DFT results

PtRh5 (space group Cmmm)
functional: r2SCAN meta-GGA
degree of elongation of the equilibrium particle shape: 1
equilibrium morphology flatness: 1.01
surface energy weighted by Wulff facet area fractions: 2.285 J/m²
5 nm particle formation energy: 0.240 eV/atom
sphericity (Wulff construction): 0.93

chalcopyrite MgSiAs2 (space group I-42d)
functional: r2SCAN meta-GGA
degree of elongation of the equilibrium particle shape: 1
equilibrium morphology flatness: 1.03
fraction of the Wulff shape covered by the predominant {hkl} family: 58 %
surface energy weighted by Wulff facet area fractions: 0.752 J/m²
5 nm particle formation energy: -0.278 eV/atom
sphericity (Wulff construction): 0.92

Ruddlesden-Popper Eu3O7Ti2
functional: r2SCAN meta-GGA
degree of elongation of the equilibrium particle shape: 1
equilibrium morphology flatness: 1.13
fraction of the Wulff shape covered by the predominant {hkl} family: 36 %
surface energy weighted by Wulff facet area fractions: 1.103 J/m²
5 nm particle formation energy: -3.285 eV/atom

Sc3SnTe2 (space group Immm)
functional: r²SCAN+rVV10
degree of elongation of the equilibrium particle shape: 1.02
equilibrium morphology flatness: 1.074
surface energy weighted by Wulff facet area fractions: 0.69 J/m²
5 nm particle formation energy: -0.998 eV/atom
sphericity (Wulff construction): 0.83

As3Ti4 (space group I-43d)
functional: r2SCAN meta-GGA
degree of elongation of the equilibrium particle shape: 1
equilibrium morphology flatness: 1
surface energy weighted by Wulff facet area fractions: 1.346 J/m²
5 nm particle formation energy: -0.825 eV/atom
sphericity (Wulff construction): 0.96

InSc2Se (space group P63/mmc)
functional: r²SCAN+rVV10
degree of elongation of the equilibrium particle shape: 1.73
equilibrium morphology flatness: 1
fraction of the Wulff shape covered by the predominant {hkl} family: 53 %
surface energy weighted by Wulff facet area fractions: 1.04 J/m²
5 nm particle formation energy: -0.957 eV/atom
sphericity (Wulff construction): 0.90

monoclinic europium molybdate
functional: r2SCAN meta-GGA
remark: with most of the surface rearranged
degree of elongation of the equilibrium particle shape: 1.21
equilibrium morphology flatness: 1.08
fraction of the Wulff shape covered by the predominant {hkl} family: 33 %
surface energy weighted by Wulff facet area fractions: 0.527 J/m²
5 nm particle formation energy: -2.458 eV/atom
sphericity (Wulff construction): 0.92

ClCu2Se (space group I-42d)
functional: r2SCAN meta-GGA
remark: with most of the surface rearranged
degree of elongation of the equilibrium particle shape: 1.04
equilibrium morphology flatness: 1
fraction of the Wulff shape covered by the predominant {hkl} family: 37 %
surface energy weighted by Wulff facet area fractions: 0.26 J/m²
5 nm particle formation energy: -0.329 eV/atom
sphericity (Wulff construction): 0.95